First-principles data

PET-OMAD-S (machine-learned potential) gives Sc4TiVNi6 in C2/m (at 15 GPa) an average volume per atom of 13 Å^3/atom.

PET-OMAD-S (machine-learned potential) gives In5AlN6 in Pmm2 an average volume per atom of 15 Å^3/atom.